Simulation summary

Compound; Case; Theory; Remark; Thermochemical threshold energy at 0 K [eV]
e + ReO3(NH2) → O + ReO2(NH2)+ + 2e (dissociative ionization, gas phase); -; ωB97M-V//ωB97X-D3(BJ); not checked against measurements; 14.67
electron-induced cleavage of a free AlBr3(CO) molecule into neutral AlBr3, the CO⁺ fragment ion and 2 outgoing electrons; -; ωB97M-V//ωB97X-D3(BJ); not checked against measurements; 14.65
the gas-phase ion-pair formation e⁻ + AsO2Cl → AsO2⁺ + Cl⁻ + e⁻; -; r²SCAN-D4//ωB97X-D3(BJ); not checked against measurements; 9.86
electron-induced cleavage of a free TaO(NH2)2 molecule into neutral TaO(NH2), the NH2⁺ fragment ion and 2 outgoing electrons; -; CCSD(T)//ωB97X-D3(BJ); not checked against measurements; 15.63
TiCl3⁻ + GeH3 channel of dissociative attachment to Ti(GeH3)Cl3 in the gas phase; -; r²SCAN-D4//ωB97X-D3(BJ); not checked against measurements; -0.09
dissociative ionization of gaseous WOBr into WO + Br⁺ + 2 e⁻ by electron impact; -; ωB97M-V//ωB97X-D3(BJ); "not checked against measurements; a ground state's spin is unsure"; 15.41
the gas-phase ion-pair formation e⁻ + Ru(C4H6) → Ru⁻ + 1,3-C4H6⁺ + e⁻; ligand: butadiene; CCSD(T)//ωB97X-D3(BJ); "not checked against measurements; some of this molecule's thresholds have a large triples correction; an atom's spin-orbit lowering may be too small"; 10.47
dissociative ionization of gaseous NHBr into NBr + H⁺ + 2 e⁻ by electron impact; -; CCSD(T)//ωB97X-D3(BJ); not checked against measurements; 17.00
gas-phase dissociative ionization e⁻ + SnCl3(SMe) → SnCl2(SMe)⁺ + Cl + 2 e⁻; -; r²SCAN-D4//ωB97X-D3(BJ); not checked against measurements; 11.41
the gas-phase dissociative ionization e⁻ + RuBr → Ru + Br⁺ + 2 e⁻; -; CCSD(T)//ωB97X-D3(BJ); "not checked against measurements; an atom's spin-orbit lowering may be too small"; 14.85
e + AsFBr2 → Br + AsFBr+ + 2e (dissociative ionization, gas phase); -; ωB97M-V//ωB97X-D3(BJ); not checked against measurements; 11.26
the gas-phase dissociative ionization e⁻ + HfBr3 → HfBr2⁺ + Br + 2 e⁻; -; ωB97M-V//ωB97X-D3(BJ); not checked against measurements; 11.85
electron-induced cleavage of a free InH2(NH3) molecule into neutral InH2, the NH3⁺ fragment ion and 2 outgoing electrons; -; B2GP-PLYP-D3(BJ)//ωB97X-D3(BJ); not checked against measurements; 10.63
gas-phase dissociative ionization e⁻ + Nb(NEt2) → Nb + NEt2⁺ (rearranged) + 2 e⁻; -; ωB97M-V//ωB97X-D3(BJ); not checked against measurements; 8.38
gas-phase DEA channel BH2(SiH3) + e⁻ → BH2 + SiH3⁻; -; PBE0-D3(BJ)//ωB97X-D3(BJ); not checked against measurements; 2.24
the gas-phase dissociative electron attachment e⁻ + GeCl3(NC4H8) → GeCl3⁻ + NC4H8; ligand: pyrrolidino; r²SCAN-D4//ωB97X-D3(BJ); not checked against measurements; -1.00
gas-phase ion-pair dissociation e⁻ + SiHF2Cl → SiHFCl⁺ + F⁻ + e⁻; -; r²SCAN-D4//ωB97X-D3(BJ); not checked against measurements; 11.55
gas-phase dissociative electron attachment e⁻ + InMe(OSiH3) → InMe + SiH3O⁻; -; ωB97M-V//ωB97X-D3(BJ); not checked against measurements; -0.45
the gas-phase dissociative ionization e⁻ + IrHF3 → IrF3 + H⁺ + 2 e⁻; -; r²SCAN-D4//ωB97X-D3(BJ); not checked against measurements; 16.15
gas-phase dissociative ionization e⁻ + In(NHMe)3 → In(NHMe)2⁺ + NHMe + 2 e⁻; -; PBE0-D3(BJ)//ωB97X-D3(BJ); not checked against measurements; 8.94
gas-phase reaction of In(NCO) with a free electron to produce In and the NCO⁻ anion; -; PBE0-D3(BJ)//ωB97X-D3(BJ); not checked against measurements; 0.71
gas-phase dissociative ionization e⁻ + TiMe → Ti⁺ + CH3 + 2 e⁻; -; PBE0-D3(BJ)//ωB97X-D3(BJ); not checked against measurements; 8.90
gas-phase dissociative electron attachment e⁻ + RhCp(OH2) → RhCp⁻ + H2O; -; ωB97M-V//ωB97X-D3(BJ); not checked against measurements; 0.03
the gas-phase ion-pair formation e⁻ + RuCpH → RuH⁺ + Cp⁻ + e⁻; -; CCSD(T)//ωB97X-D3(BJ); "not checked against measurements; some of this molecule's thresholds have a large triples correction; a ground state's spin is unsure"; 10.42